DFT results

Formula; Symmetry; System; Method; Remark; Result
Sr2RuZnO6; C2/m; point defect Na_Sr, 1 in every 8 substituted; r²SCAN; doubtful: two programs disagree under PBEsol; "DOS near EF (about ±0.4 eV) 0.332 states/eV per atom; spin polarization ratio near the Fermi energy 95.50 %; total magnetic moment per cell 7 μ_B"
FeB4O7; Cmcm; -; PBEsol; -; "DOS near EF (about ±0.4 eV) 0.254 states/eV per atom; spin polarization ratio near the Fermi energy -100 %; largest local magnetic moment (spin contribution) 3.435 μ_B"
Sc2HfZrIr2Co2; P-4m2; -; r²SCAN; doubtful: a missing or small moment may come from starting with too little spin, or none; DOS near EF (about ±0.4 eV) 0.731 states/eV per atom
CuAlTiS4; Imma; point defect V_S× (next to 1 Al, 1 Cu and 2 Ti), 28-atom supercell; PBEsol; -; DOS near EF (about ±0.4 eV) 0.360 states/eV per atom
WMoGeSi3; P4/mmm; point defect Ta_W (next to 2 Ge and 8 Si), 1 in every 8 substituted; HISS; -; DOS near EF (about ±0.4 eV) 0.110 states/eV per atom
Hf3MnN; Cmcm; point defect V_Hf× (site 1 of 2), 30-atom supercell; r²SCAN; doubtful: the cells may be in different spin or electronic states, so their differences needn't come from the stated change; DOS near EF (about ±0.4 eV) 0.704 states/eV per atom
PbTe3; P4/nmm; point defect P_Te (next to 6 Te), 1 in every 24 substituted; vdW-DF; doubtful; DOS near EF (about ±0.4 eV) 0.419 states/eV per atom
Sc2W2C3; P-1; Ta substituting for W, 1 in 10; HSE06; -; DOS near EF (about ±0.4 eV) 0.236 states/eV per atom